Calculations on V_O with added N near the a-SiO2/a-InGaZnO4 interface (2.2 Å from interface 1 on the amorphous InGaZnO4 side) with HSE06 (remark: one site in one model; the glass itself may hold the carrier; the passivant doesn't stay bonded at the defect; includes a wider rearrangement of the stack; an unsure charge correction; this method missed its lab check) yield a Fermi level above the amorphous InGaZnO4 VBM at which charge states +5 and +2 have equal formation energy of 1.72 eV.
Calculations on N_O point defect close to the interface of amorphous Al2O3 on amorphous InGaZnO4 (6.6 Å from interface 2 on the amorphous InGaZnO4 side) with HSE06 (remark: one site in one model; a metastable level; the glass itself may hold the carrier; includes a wider rearrangement of the stack; an unsure charge correction; its depth differs with its charge; this method missed its lab check) yield a Fermi level above the amorphous InGaZnO4 VBM at which charge states +3 and +2 have equal formation energy of 2.27 eV and a Fermi level above the amorphous InGaZnO4 VBM at which charge states +2 and +1 have equal formation energy of 1.93 eV.